DFT results

crystal  symmetry  method  bulk modulus [GPa]  measured
hexagonal KBaPdTaO₆  P6₃mc  r2SCAN+rVV10  156  -
tetragonal SrYGe  I4/mmm  r2SCAN  43  -
trigonal TeO₂  P3₂21  r2SCAN+rVV10  42  TeO2 (P41212): bulk modulus = 46 GPa
monoclinic Hf₅Zr₆N₁₅  C2/m  r2SCAN  193  -
VO2(OH)·H2O  Pc  r2SCAN+rVV10  50  -
cubic Ca₂RuH₆  Fm3̄m  r2SCAN+rVV10  63  -
monoclinic Bi₂Cd₃OF₁₀  C2  r2SCAN+rVV10  96  -
trigonal Sc₃Hf₂B₄N₃  P3m1  r2SCAN  230  -
B2 ScCu  Pm-3m  r2SCAN  96  -
cubic Ag₃Sn₅P₆  I4̄3m  r2SCAN  59  -
orthorhombic NbMo₂Ga₂B₄  Immm  r2SCAN  246  -
Rh2WO6  P42/mnm  r2SCAN+U  257  -